Simulation summary

We ran r2SCAN+rVV10//rev-vdW-DF2 on the reaction NbH3Cp2(g) + 2 SiH3CH3(g) → NbSi2(s) + 2 CpH(g) + 5/2 H2(g) + 2 CH4(g) (remark: this method missed its lab check, putting depositions too far uphill) and found that its electronic reaction energy is -1.07 eV, its reaction free energy with each gas at 1 bar (200 °C) is -3.00 eV, its reaction free energy with each gas at 1 bar (300 °C) is -3.41 eV and its reaction free energy with each gas at 1 bar (400 °C) is -3.82 eV.
When the reaction Cu(hfac)(vtms)(g) + 3 Al(CH3)3(g) → CuAl2(s) + Al(hfac)(CH3)2(g) + vtms(g) + 7/8 CH3CCH(g) + 35/8 CH4(g) (hfac: hexafluoroacetylacetonate, vtms: vinyltrimethylsilane, SiC5H12) is calculated with RPBE//rev-vdW-DF2 (remark: this method missed its lab check, putting depositions too far uphill), the electronic reaction energy is -2.83 eV, the reaction free energy with each gas at 1 bar (200 °C) is -4.21 eV, the reaction free energy with each gas at 1 bar (300 °C) is -4.50 eV and the reaction free energy with each gas at 1 bar (400 °C) is -4.77 eV.